Calculated properties

At the PBEsol level, AlB4N5 (R3m, #160) (biaxially strained by +1% in the (0001) plane, cell otherwise fixed) shows an energy relative to the unstrained cell of 3.228 meV/atom and a mean in-plane stress, positive in tension of 7.955 GPa.
According to PET-OMAD-S (machine-learned potential), rock-salt TaC (Fm-3m) (+3% uniaxial strain along [110]) has an energy relative to the unstrained cell of 9.808 meV/atom and a uniaxial stress, positive in tension of 9.973 GPa.
At the vdW-DF-cx level, ZnAlBO4 (I-4, #82) ((001)-plane biaxial strain: -1.6%) shows an energy relative to the unstrained cell of 3.044 meV/atom and a mean in-plane stress, positive in tension of -2.793 GPa.
According to LDA, Li3N (Pm-3m) (-1.5% uniaxial strain along [001]) has an energy relative to the unstrained cell of 1.260 meV/atom and a uniaxial stress, positive in tension of -1.929 GPa.
At the rVV10 level, In2GaF5 (I4mm, #107) (uniaxial strain ∥ [110]: +2%) shows an energy relative to the unstrained cell of 0.179 meV/atom and a uniaxial stress, positive in tension of 0.144 GPa.
According to PET-OMAD-S (machine-learned potential), delafossite LaCuO2 (R-3m) (+2.4% biaxial strain in the (0001) plane, other dimensions held) has an energy relative to the unstrained cell of 15.20 meV/atom and a mean in-plane stress, positive in tension of 4.017 GPa.
According to r²SCAN, metacinnabar (HgS) (uniaxial strain ∥ [001]: +1%) has an energy relative to the unstrained cell of 0.162 meV/atom and a uniaxial stress, positive in tension of 0.212 GPa.
According to optB88-vdW, ZrTe (P4/nmm) (+1.2% biaxial strain in the (001) plane) has an energy relative to the unstrained cell of 4.459 meV/atom and a mean in-plane stress, positive in tension of 2.176 GPa.